{"compound": "LaRhPF (1 0 1) surface", "space_group": "No. 129", "system": "film 10.7 angstroms in thickness", "method": "DFT-r2SCAN", "surface energy [J m⁻²]": 1.07}
{"compound": "MgTe", "space_group": "Pmmn", "system": "(010) surface, 14.0 Å film", "method": "HISS+SOC", "remark": "doubtful: it includes the strain energy of another functional's geometry", "surface energy [J m⁻²]": 0.26}
{"compound": "Pd₃Ni₇ (1 1 0) surface", "space_group": "No. 12", "system": "film 10.4 angstroms in thickness", "method": "HSE03", "remark": "doubtful: it includes the strain energy of another functional's geometry", "surface energy [J m⁻²]": 1.46}
{"compound": "TaCoNiSi3", "space_group": "R3m", "system": "(11-20) surface, 7.7 Å film", "method": "DFT-r2SCAN", "surface energy [J m⁻²]": 2.12}
{"compound": "zinc molybdate (0 1 0) surface", "space_group": "No. 14", "system": "film 10.2 angstroms in thickness", "method": "r²SCAN+SOC", "remark": "doubtful: it includes the strain energy of another functional's geometry", "surface energy [J m⁻²]": 0.28}
{"compound": "Mo2Co3Si4", "space_group": "Imm2", "system": "(100) surface, 7.7 Å film", "method": "DFT-PBEsol", "surface energy [J m⁻²]": 2.35}
{"compound": "CoAsTe (0 0 1) surface", "space_group": "No. 198", "system": "film 14.8 angstroms in thickness", "method": "DFT (LDA)", "remark": "doubtful: it includes the strain energy of another functional's geometry", "surface energy [J m⁻²]": 1.11}
{"compound": "TaPd5Al4", "space_group": "P4/mmm", "system": "(110) surface, 8.4 Å film", "method": "optPBE-vdW", "remark": "doubtful: it includes the strain energy of another functional's geometry", "surface energy [J m⁻²]": 1.40}
{"compound": "HfNb₂N (1 0 0) surface", "space_group": "No. 129", "system": "film 6.5 angstroms in thickness", "method": "mBEEF", "remark": "doubtful: it includes the strain energy of another functional's geometry", "surface energy [J m⁻²]": 2.38}
{"compound": "CaSn₂Te₃ (0 0 1) surface", "space_group": "No. 71", "system": "film 13.4 angstroms in thickness", "method": "DFT-r2SCAN", "surface energy [J m⁻²]": 0.40}
{"compound": "ordered InSe₀.₅S₀.₅ (1 0 0) surface", "space_group": "No. 10", "system": "film 13.9 angstroms in thickness", "method": "DFT-HSE06", "remark": "doubtful: it includes the strain energy of another functional's geometry", "surface energy [J m⁻²]": 0.76}
{"compound": "MgBeZnTe₃ (112̄0) surface", "space_group": "No. 156", "system": "film 4.2 angstroms in thickness", "method": "r²SCAN+D3(BJ)", "remark": "doubtful: it includes the strain energy of another functional's geometry", "surface energy [J m⁻²]": 0.36}